Calculated properties

* TaSi2 in P6222, free-standing 0.87 nm diameter [0001] nanowire, 27 atoms per repeat, as Ta9Si18, 300 K, current along the wire, by projection on atomic spheres: DFT-r2SCAN (remark: partly reconstructed from the ideal cut; magnetic here, unlike the bulk, perhaps spuriously) proportion of the total ballistic conductance G_bal on atoms with reduced coordination 87.0 %
* six-coordinate site of α-AlF3(01-12), ligand transfer F* + NbCl5 → Cl* + NbFCl4, which hands Cl to a top Al atom (originally bonded to 6 F), 1.92 nm² cell: r2SCAN+rVV10 (remark: not checked against measurements) adsorption energy of the reactant in the initial state, negative when bound -1.80 eV, ΔE_r from isolated reactants to desorbed products 0.11 eV, reaction energy from the separated reactants to the adsorbed products, before desorption -1.58 eV, product desorption energy 1.68 eV
* wurtzite GaN, defect pair of substitutional Mn on the Ga site and substitutional P on the N site (Mn_Ga–P_N), charge +1, spin 3/2, about Cs symmetry, nucleus: Ga with 4 N at 1.93 to 1.98 Å, 3.28 Å from the atom with the most spin, mean of 2 alike: r2SCAN on HSE06 geometries (remark: the isotropic part lacks core polarization; in a test radical the isotropic part was over 25% off the all-electron value) isotropic hyperfine parameter a(⁶⁹Ga) 33.3 MHz, axial hyperfine coupling constant b of ⁶⁹Ga (with A∥ = a + 2b) 1.87 MHz
* cubic ordered Ga0.875Al0.125As in F-43m, #216, Mn at an interstitial site (Mn_i), an ordered alloy: DD-RSH-CAM (remark: a lower state may be missing; a further charge may be stable; this method missed its lab check) highest stable charge state 2 e, lower end of the stable charge-state range 0.00 e
* IrO2 in P42/mnm, Cr on Ir's site, rich limits set by the pure elements or spontaneous vacancies, ignoring other compounds: optB86b-vdW on r2SCAN geometries (remark: not checked against measurements) defect formation energy of dissolved Cr, Ir-rich chemical potentials, bulk Cr reference -3.36 eV, defect formation energy of dissolved Cr, O-rich chemical potentials, bulk Cr reference -6.20 eV
* reaction of HF2⁻ with the SiGe oxide model cluster Ge(OH)3-OSiH3 in water that breaks the Ge–O bond, 2 further explicit waters, etchant at 1 mol/L, associative path: PBE0-D3(BJ)/SMD//B3LYP-D4 (remark: this method missed its lab check) Gibbs free energy barrier at 25 °C (largest rise from the reactants or any preceding minimum) 39.1 kJ/mol, log10(k_Eyring/s⁻¹) per bond at 25 °C with 1 mol/L etchant 5.9
* indium-doped, cation-deficient Zn0.67Mg0.33O, hexagonal BN-like polymorph with planarity enforced, 4.17% dopant and 2.08% compensating vacancies on cation sites, stress-free, one quasi-random Zn29Mg16In2O48 cell: HSE06 on r2SCAN+rVV10 geometries (remark: not checked against measurements) valence band offset relative to the wurtzite phase (anion-aligned) -0.02 eV, conduction band minimum relative to that of the wurtzite phase, anion-aligned 0.11 eV
* clean Si(100) p(2×2) with asymmetric dimers, etch step COF2(g) → COF (on 2 Si) + F (on 1 Si) (COF2 breaking its C-F bond), 1.18 nm² cell: rev-vdW-DF2//r2SCAN+rVV10 (remark: not checked against measurements; the adsorbed state is a chemically bound adduct; the path starts from an adduct) adsorption energy of the reactant in the initial state, negative when bound -1.44 eV
* water-induced splitting of the Si–N linkage of Si(NH2)3-NH2 (a molecular model of silicon nitride) in aqueous media, 1 further explicit water, in pure water, associative path: LC-ωPBE-D3(BJ)/SMD//B3LYP-D4 (remark: this method missed its lab check) reactant-complex free energy at 25 °C, referenced to the free reactants 12.3 kJ/mol, Gibbs free energy of the first transition state (Si-O bond formation and 2 H transfers) relative to the separated reactants at 25 °C 87.2 kJ/mol, Gibbs free energy of the intermediate (adduct) relative to the separated reactants at 25 °C 1.7 kJ/mol, Gibbs energy ΔG of the post-reactive complex relative to the reactants at infinite separation (25 °C) -38.5 kJ/mol
* amorphous SiOₓ with x = 1.5 (modelled as Si44O66), reaction Si-O + NH3 → Si-NH2 + H-O of one molecule with one Si-O bond, at one 1.62 Å bond picked as typical, with the attacked Si bonded to 3 O and 1 Si, and the leaving O to 2 Si at an angle of 150° to the bond, with the molecule beside it, before it reacts: r2SCAN+rVV10 (remark: the glass is a bond-switching model) Bader charge on Si at the site of attack 2.27 e, AIM charge on the departing oxygen atom -1.64 e, AIM charge on the nitrogen atom from the reactant molecule -1.19 e, net atomic charge of the transferred H from Bader analysis 0.41 e
* NbSi2 in P6222, interstitial P, under 1 bar each of PH3 and H2, if no compound forms: DFT-r2SCAN (remark: not checked against measurements) log10 of the phosphorus solubility (atoms per host atom) at 100 °C -39.5, log10 of the phosphorus solubility (atoms per host atom) at 400 °C -21.8, log10 of the phosphorus solubility (atoms per host atom) at 800 °C -13.5
* amorphous Ga-Zn-O with Ga:Zn = 5:1, Ga atom (bonded to 4 O; 2.54 Å from the defect) at two interstitial H from a split H2 (charge 0; as one H on metal and a hydroxyl; the metals nearest to either H are Ga at 1.6 Å, Ga at 2.4 Å, Ga at 2.5 Å, Zn at 2.8 Å and Ga at 3.0 Å): DFT-r2SCAN (remark: such values missed their lab check; a learned potential made the glass) gallium-71 quadrupolar coupling C_Q 19.3 MHz, EFG asymmetry parameter η 0.31
* near-interface V_O, SiO2 on Si-strained Si0.5Ge0.5(001), 5.7 Å into the amorphous SiO2 from interface 1, total charge 0, reaction: Si-Si + a free H atom → Si• + H-Si, or a bridge of H: r2SCAN+rVV10 (remark: one path at one site in one model; not checked against measurements) energy of the transition state relative to the neutral site alone and a free H atom -0.15 eV, final-state energy referenced to the neutral site and a free hydrogen atom -1.81 eV
* gas-phase conversion of SiH2ClOCH3 to SiH2(OCH3)2 via protonolysis by CH3OH with release of HCl: transition-state theory with Eckart tunneling on r2SCAN-D4//ωB97X-D3(BJ) (remark: the same calculation in ωB97M-V missed its lab check on rates; part of the path wasn't followed, so the barrier may be higher) common logarithm of the high-pressure limiting rate coefficient in cm³ molecule⁻¹ s⁻¹ at 100 °C -21.0, common logarithm of the high-pressure limiting rate coefficient in cm³ molecule⁻¹ s⁻¹ at 200 °C -19.7, common logarithm of the high-pressure limiting rate coefficient in cm³ molecule⁻¹ s⁻¹ at 300 °C -18.8, common logarithm of the high-pressure limiting rate coefficient in cm³ molecule⁻¹ s⁻¹ at 400 °C -18.2
* Hf0.5Zr0.5O2:(Y,Cl) in the polar Pca2₁ phase, 6.25% cation-site Y and 3.12% anion-site Cl, stress-free, one quasi-random Hf15Zr15Y2O62Cl2 cell: DFT-r2SCAN (remark: not checked against measurements) cell length a 5.314 Å, lattice constant b 5.105 Å, c-axis lattice constant 5.120 Å
* Ru(0001) slab with H adatoms in threefold fcc sites at full monolayer coverage, Si atom (bonded to 2 H and 2 N, and to 2 Ru of the surface) of intact adsorbed SiH2(NHtBu)2, coverage 0.63 per nm²: RPBE ΔSCF on r2SCAN+rVV10 geometries (remark: not checked against measurements; at best metastable, as a reacted form is lower) core-level Si 2p3/2 binding-energy shift (relative to Si bonded to 2 H and 2 N in gaseous SiH2(NHtBu)2, after adding the adsorbate-free surface's work function) -0.65 eV
* amorphous In-Zn-O with In:Zn = 1:5, In atom (neighbours O at 2.11, 2.12 and 2.18 Å; nearest metal Zn at 2.85 Å; 1.72 Å from the defect) with the most spin in its sphere at an O vacancy with one H 2.7 Å away (charge 0; as H on metal; the missing O was bonded to 1 In and 2 Zn; the metals nearest to the vacant site are In at 1.7 Å, Zn at 2.2 Å, Zn at 2.5 Å, Zn at 2.6 Å and Zn at 3.1 Å): LAK on r2SCAN geometries (remark: not checked against measurements; a learned potential made the glass; the isotropic part lacks core polarization; this form is never the stable one in HSE06) isotropic hyperfine constant A_iso of ¹¹⁵In 4558 MHz, principal value of A(¹¹⁵In) with the smallest magnitude 4448 MHz, middle eigenvalue of the In-115 hyperfine matrix (ordered by magnitude) 4453 MHz, principal ¹¹⁵In hyperfine coupling constant of greatest magnitude 4772 MHz
* gaseous OH, name: hydroxyl radical: binary-encounter-Bethe (BEB) theory on G0W0 levels//ωB97X-D3(BJ) (remark: not checked against measurements) peak position of the electron-impact ionization cross section 98 eV
* conversion of surface-bound Rh(N,N′-dimethylacetamidinato)(CO)2 into Rh(CH3NC(CH3)NCH2)(CO)2* and an adsorbed H atom on a (111) rhodium surface with a coadsorbed CO layer of 7.6 per nm², 1.57 nm² cell, Me-amd: N,N'-dimethylacetamidinate: harmonic transition-state theory on optB88-vdW//rev-vdW-DF2 (remark: the same calculation in rev-vdW-DF2 missed its lab check on clean surfaces' barriers; may be too fast, as any rise to the separated fragments isn't counted) log₁₀ of the forward rate constant k_f (s⁻¹) at 200 °C 12.4, log₁₀ of the forward rate constant k_f (s⁻¹) at 300 °C 12.9, log₁₀ of the forward rate constant k_f (s⁻¹) at 400 °C 13.1
* amorphous In-Zn-O with In:Zn = 2:1, O atom (bonded to 3 In and 1 Zn; 3.97 Å from the defect) at an O vacancy holding one H (charge +1; as H on metal; the missing O was bonded to 3 In and 1 Zn; nearest metals In at 1.9 Å, In at 2.3 Å, In at 2.3 Å, Zn at 2.7 Å and In at 3.3 Å): LAK on r2SCAN geometries (remark: such values missed their lab check; a learned potential made the glass; the sign means little, as η is near 1) ¹⁷O C_Q 1.92 MHz
* pristine In0.5Ga0.5As(110), O atom (bonded to Mo) of intact adsorbed MoO2Cl2, coverage 0.69 per nm²: r2SCAN ΔSCF on r2SCAN+rVV10 geometries (remark: not checked against measurements; the alloy is an ordered stand-in; less sure, as electrons probably drifted into a level that the hole pulls down) O 1s binding energy shift relative to O bonded to Mo in gas-phase MoO2Cl2 -2.74 eV, electronic relaxation part of the oxygen 1s XPS shift, referenced to O attached to Mo in MoO2Cl2 vapour -2.52 eV
* 3C-SiC in F-43m, #216, native Si interstitial (Si_i), 3C polytype, charge +4, Td symmetry: HSE06 at r2SCAN's lattice ⟨d(Si–C)⟩ over 4 C neighbors of the defect Si 1.825 Å
* orthorhombic NiSi in Pnma, #62, As_Si–C_Ni pair with C off-center, MnP type structure, 96-site supercell, 1.97 Å apart, on lattice sites 2.26 Å apart, sharing no host neighbours, C beside 3 Si and 1 Ni: DFT-r2SCAN (remark: not checked against measurements; may include binding to the vacancy beside C; the interaction reaches far, so further shells and periodic images may matter) binding energy of the complex (positive if association is favoured) -0.053 eV
* reaction SnCl4(g) + Si2Cl6(g) → Sn(SiCl3)Cl3(g) + SiCl4(g): ωB97M-V//ωB97X-D3(BJ) (remark: not checked against measurements) enthalpy barrier at 298 K with respect to the free reactants on the singlet potential energy surface 259.0 kJ/mol